compound & system & theory & C-O distance [Å] & C-F distance (center to ligand) [Å] & F-C-F angle [degrees] & F-C-O angle [degrees] \\
\hline
gaseous COF2 & name: carbonyl fluoride & ωB97X-D3(BJ) & 1.171 & 1.316 & 108 & 126 \\